Calculated properties

r²SCAN run on BeCO₃ [P4₂/mbc, #135] finished: average volume per atom = 10.3 Å³ per atom
HSE run on Pb₂ZnWO₆ [R3̄, #148] finished: calculated smallest valence-to-conduction band separation at the same k-point = 3.93 eV
HSEsol run on vacancy-ordered double perovskite Cs₂SnCl₆ [Fm3̄m, #225] finished: net magnetization = 0.00 μB per atom
r2SCAN+U run on CoO [C2, #5] (remark: the magnetic order is undecided) finished: net magnetization = 0.01 μB per atom
r²SCAN run on Cs₄Au₂O [I4/mmm, #139] finished: net magnetization = 0.00 μB per atom
HSE run on RbBaI3 [Pnma] finished: calculated smallest valence-to-conduction band separation at the same k-point = 4.58 eV
r2SCAN+U run on Co₄OCl₆ [F4̄3m, #216] finished: formation enthalpy = -1.02 eV/atom
r2SCAN0 run on SrSiF₆ [R3̄m, #166] finished: formation enthalpy = -3.92 eV/atom